DFT results

zirconium germanate (Pmmm, no. 47); DFT-r2SCAN; E$_{form}$ -2.66 eV atom⁻¹